Computed values

optPBE-vdW run on monoclinic NiSb2Se6 (#12) finished: N(E) within ~0.2 eV of E_F = 0.466 states/eV per atom
PET-OMat-S (machine-learned potential) run on orthorhombic Mn-Fe-Zn compound MnFe2Zn3 (#65) finished: lowest zone-centre optic mode frequency (negative when imaginary) = 148.4 cm-1
GGA-PBEsol run on hexagonal Zr-Ni-Zn compound ZrNi2Zn3 (#191) (remark: doubtful: the average over energy may be far from the value at the Fermi level itself, and can even change the other way) finished: N(E) within ~0.2 eV of E_F = 0.689 states/eV per atom
GGA-PBEsol run on 1T-VTe2 (#164), nonmagnetic calculation (remark: doubtful: it includes the strain energy of another functional's geometry) finished: energy relative to the ferromagnetically initialized configuration = 40.74 meV per V atom